According to PBE, C1 Hf1 N1 Zr1 [P-6m2, No. 187] (-3% (0001) biaxial strain) has a strain component in the direction normal to (0001) of 1.241 %.
At the PBE level, Cl3 Cs2 Ge2 I3 [P-4m2, No. 115] shows a theoretical band gap of 0.8 eV.
At the PBEsol level, Ge1 Hf1 N8 Si2 Sn2 [Cm, No. 8] (uniaxial [001] strain of +1.6%) shows an average volume per atom of 11 A^3/atom.
According to PBE+D3(BJ), TaS2 [P63mc] (on the lattice of TaSe2) has a nearest-neighbor distance averaged over all atoms of 2.504 Å and an average nearest-neighbor distance at the 3-coordinate S site of 2.504 Å.